## zinc-blende GaAs (F-43m), Cu on Ga's site next to interstitial H, charge -1, C3v symmetry
PBEsol at r2SCAN's lattice results
bond length H-As (at the defect, 64-site cell, one k-point): 1.565 Å